Simulation summary

[LDA on r²SCAN+rVV10 geometries] unsupported 6-cation-layer (010) slab cleaved from ferroelectric o-HfO₂ (Pca21), polar axis along c, 2×1 cell, no passivation, 2 Hf replaced by La with 1 vacant O site(s) per 53 Å² cell, dopants in the middle layers (remark: not checked against measurements; includes the doped film's leaving its phase): La solution energy with hexagonal La₂O₃ as reactant and monoclinic HfO₂ as product = -0.403 eV per La